Computed values

Within the study of adsorption in HSE06+D4 (starting from r²SCAN's structures), the (11-21) hexagonal Hg3 Rh2 Sc3 surface (space group P-62m) (remark: on one of two sides that nearly tie) is found to have an oxygen adsorption energy E_ads at the HSE06-D4 level of -1.83 eV.
rhombohedral Mg2 Ni3 P1 (space group R-3m) was studied in r²SCAN+rVV10, where its formation energy equals -0.5 eV/atom.